BEEF-vdW gives Au3InSb2 (I4/mmm) a D(E) averaged from about 0.2 eV below to about 0.2 eV above E_F of 0.417 states/eV per atom. r²SCAN+D3(BJ)-ATM gives Se on the I site in RbSr2O6I (R-3) (substitution level 1/4) a total magnetization of the cell of 1 Bohr magnetons and a largest single-site spin moment (m_max) of 0.158 Bohr magnetons. HSE06 gives Ge on the Al site (4-fold site) in Y2Cu4GaAl3 (C222) (substitution level 1/9) a D(E) averaged from about 0.4 eV below to about 0.4 eV above E_F of 0.388 states/eV per atom. PET-OMat-S (machine-learned potential) gives Al on the In site (site 2 of 3) in In3B3P5As (P3m1) (substitution level 1/9) a ΔE_sub of -1.47 eV. r2SCAN predicts that CoPd2Al3 (P4/mmm) has a lattice parameter a of 2.930 Å and a lattice parameter c of 9.293 Å. PBEsol predicts that Co on the Cu site in Cu2Al3 (P-3m1) (substitution level 1/12) (remark: doubtful) has a ΔE_sub of -1.63 eV. HSE06 gives neutral interstitial Sc in Sc3Pd2NiSn3 (P-62m) (27 atoms per supercell) a D(E) averaged from about 0.4 eV below to about 0.4 eV above E_F of 0.331 states/eV per atom. TASK predicts that the (11-20) surface of SrMgSe2 (R-3m) (10.3 Å film) has a valence band maximum below the vacuum level of 4.28 eV. PBEsol+DMFT gives the (100) surface plane of MnFeSi2 (P2_1) (thickness t = 8.9 Å) a calculated VBM–CBM gap of 0.00 eV. HSE06 gives the (110) surface plane of IrPtNi3Al5 (P4mm) (thickness t = 4.1 Å) (remark: doubtful: it includes the strain energy of another functional's geometry) a surface energy σ of 1.82 J m⁻². PBEsol gives LaRhAsF (P4/nmm) (remark: without LO-TO splitting) an ω_max(Γ) of 266 cm^-1. HSE12s gives W substituting for V in Sc3VRu4 (R-3m) (1 in 4) a D(E) averaged from about 0.4 eV below to about 0.4 eV above E_F of 0.384 states/eV per atom. r2SCAN gives the (100) surface plane of Sc2RuZn4 (P4/nmm) (thickness t = 10.0 Å) a surface energy σ of 1.58 J m⁻². HSE06 gives Ta on the Nb site (site 1 of 2) in a sheet of Nb2Se3 (substitution level 1/14) (remark: doubtful: the cells may differ in a second way, such as a distortion that only some of them made, so their differences needn't come from the stated change) a D(E) averaged from about 0.4 eV below to about 0.4 eV above E_F of 0.266 states/eV per atom. r²SCAN+SOC predicts that Sc substituting for Hf in full-Heusler HfNi2Sn (Fm-3m) (1 in 8) has a ΔE_sub of -0.35 eV. PBEsol predicts that CaZn2P2 (P-3m1) has a calculated VBM–CBM gap of 0.72 eV. r²SCAN+SOC gives the (101) surface of CuAl2Se4 (I-42m) (4.8 Å film) a workfunction of 6.10 eV. PBEsol+SOC gives the (110) surface plane of CrIr (P4/mmm) (thickness t = 5.6 Å) (remark: doubtful: the cells may be in different spin or electronic states, so their differences needn't come from the stated change) a surface energy σ of 3.38 J m⁻². WC gives the (001) surface plane of ZrF4 (P2_1/c) (thickness t = 7.7 Å) an electron affinity (EA) of 4.91 eV. LDA predicts that TaTiSi (P4/mbm) has a D(E) averaged from about 0.4 eV below to about 0.4 eV above E_F of 0.634 states/eV per atom. r2SCAN predicts that the (100) surface plane of MgCuZn2Se4 (I-42m) (thickness t = 8.4 Å) has a surface energy σ of 0.91 J m⁻². PBEsol predicts that B on the C site (next to 3 Nb and 3 Ta) in VNb2TaC4 (R-3m) (substitution level 1/16) (remark: doubtful: the cell isn't fully relaxed) has a ΔE_sub of 0.14 eV. HSE06 predicts that Ti2Ir2In (P4/mbm) has a D(E) averaged from about 0.4 eV below to about 0.4 eV above E_F of 0.506 states/eV per atom. HSE06 predicts that Cr2As (P4/nmm) (remark: doubtful: the cell isn't fully relaxed) has a D(E) averaged from about 0.4 eV below to about 0.4 eV above E_F of 0.322 states/eV per atom, a spin polarization ratio near the Fermi energy of 24.85 % and a largest single-site spin moment (m_max) of 3.761 Bohr magnetons. As measured, it has an ordered moment of 1.2 μB (for Cr, 77 K, Cr II site). LDA gives a thin (100)-oriented layer of YAu (thickness ≈ 11 Å) a workfunction of 2.98 eV. HSE06+D3(BJ) predicts that SiSbTe2S (P1) (remark: doubtful: it includes the strain energy of another functional's geometry) has an E_mix (ref. SiSbTe3 and SiSbS3, both R-3) of 15.50 meV atom⁻¹. revTPSS gives RbMgBi (P4/nmm) (remark: doubtful: it includes the strain energy of another functional's geometry) an E_f of -0.50 eV per atom. HSE06 predicts that the (10-10) surface plane of Ca3AuSn3Ge2 (P-62m) (thickness t = 13.0 Å) has a calculated VBM–CBM gap of 0.00 eV. r2SCAN predicts that Pb5SnS6 (P2/m) has a min. internuclear distance of 2.934 Å. r²SCAN+rVV10 gives the (110) surface plane of RuNi4Al5 (P4/mmm) (thickness t = 4.1 Å) a surface energy σ of 2.17 J m⁻². Tersoff (force field) gives the (100) surface plane of Si7C (I-42m) (thickness t = 12.9 Å) a surface energy σ of 2.23 J m⁻². TASK predicts that the (001) surface of LiUN2 (I41/amd) (8.3 Å film) has a D(E) averaged from about 0.2 eV below to about 0.2 eV above E_F of 0.456 states/eV per atom, a spin polarization ratio near the Fermi energy of 100 % and a largest single-site spin moment (m_max) of 1.198 Bohr magnetons.